First-principles data

| Compound | Symmetry | Case | Functional | Result |
|---|---|---|---|---|
| YCo | Cmcm | -3% uniaxial strain along [100] | HSE06 hybrid DFT | N(E) within ~0.2 eV of E<sub>F</sub> 0.460 states/eV per atom; Fermi-surface average of v<sub>F</sub> 4.354 10⁵ m/s |
| Ga<sub>3</sub>BN<sub>2</sub>As<sub>2</sub> | Pm, no. 6 | - | r2SCAN-L | N(E) within ~0.2 eV of E<sub>F</sub> 0.018 states/eV per atom |
| Co3IrN | Pm-3m | - | PBEsol+SOC | N(E) within ~0.2 eV of E<sub>F</sub> 1.311 states/eV per atom; maximum atom-resolved spin moment 1.337 μ_B; maximum magnitude of the site-projected orbital moment 0.091 μ_B |
| In<sub>2</sub>ScBaO<sub>6</sub> | R-3, no. 148 | - | WC | N(E) within ~0.2 eV of E<sub>F</sub> 1.056 states/eV per atom |